DFT results

Task: estimate the HISS result for an O vacancy complexed with Ca replacing Ga (V_O–Ca_Ga) in β-Ga2O3 (Ga site with 4 O neighbours at a mean 1.84 Å and O site with 3 Ga neighbours at a mean 1.91 Å, magnetic moment 2 μ_B at q = +3 and 1 μ_B at q = +2) (remark: this method missed its lab check).
Answer: transition level ε(3+/2+) measured from the VBM 0.92 eV and transition level ε(3+/2+) measured down from the CBM 4.47 eV